Formula, Space group, Theory, Carbon-13 NMR shielding span (σ_33 − σ_11) [ppm]
K2C2O4, Pbam, an NMR calculation (GIPAW in r2SCAN-L), 125.8